* fluorinated β-Ga2O3(010) with 11.6 F/nm², top Ga atom (originally bonded to 3 F and 2 O) carrying 2 py (py = pyridine), surface unit cell of 1.37 nm²: r2SCAN+rVV10 (remark: a state may be metastable; crowded by its periodic images; the surface is metastable, as it has a lower form) Bader charge of the Ga atom 1.98 e, net Bader charge of all ligands 0.47 e, outward shift of the Ga atom 1.42 Å, shortest gallium–surface bond length 1.80 Å, remaining back-bond count of the Ga atom to the surface 3